DFT results

[r²SCAN] C3GeSi4 (space group Pmm2, no. 25), gallium-on-silicon substitution (next to 2 C), 1 out of 16 (remark: doubtful): average distance from the dopant site to its 2 nearest neighbors = 2.036 Å
[PBE+D3(BJ)] t-Te, bismuth on a lattice site, 1 out of 27: average distance from the dopant site to its 2 nearest neighbors = 2.995 Å
[PBE] Cs2NaYF6 (space group Fm-3m), S substituting for F, 8.33% S: average distance from the dopant site to its 2 nearest neighbors = 2.755 Å, relative variation of the volume per atom = 8.614 %
[PBE] S (space group P3221, no. 154), antimony on a lattice site, 1 out of 27: average distance from the dopant site to its 2 nearest neighbors = 2.466 Å, relative variation of the volume per atom = 2.976 %
[LDA] NbO5Ta (space group P2/m, no. 10), nitrogen-on-oxygen substitution (site 6 of 6), 10% N doping: average distance from the dopant site to its 2 nearest neighbors = 1.908 Å, relative variation of the volume per atom = 19.41 %
[PBE] AgBr6Cs2In (space group I4/mmm, no. 139), selenium-on-bromine substitution, 1 out of 18: average distance from the dopant site to its 2 nearest neighbors = 2.524 Å, relative variation of the volume per atom = 6.694 %
[PBEsol] ordered Rb0.5K0.5NbO3 (space group Amm2, no. 38), nitrogen-on-oxygen substitution (site 4 of 4), 16.7% N doping: average distance from the dopant site to its 2 nearest neighbors = 1.996 Å, relative variation of the volume per atom = 22.09 %
[PBEsol] TeSe5 (space group P1), P substituting for Se (site 3 of 5), 1 in 25 (remark: doubtful: the cells may differ in a second way, such as a distortion that only some of them made, so their differences needn't come from the stated change): average distance from the dopant site to its 2 nearest neighbors = 2.400 Å
[PBEsol] Fe6AlInC2 (space group Fm-3m), Hf substituting for Fe, 8.33% Hf: average distance from the dopant site to its 2 nearest neighbors = 2.111 Å, relative variation of the volume per atom = 6.232 %
[PBE] cinnabar HgTe (space group P3121), V substituting for Hg, 1 in 12: average distance from the dopant site to its 2 nearest neighbors = 2.773 Å
[PBEsol] cubic KO3Ta, arsenic-on-oxygen substitution, 1 out of 24 (remark: doubtful: a label or description may not fit the structure that was computed): average distance from the dopant site to its 2 nearest neighbors = 2.461 Å, relative variation of the volume per atom = 8.598 %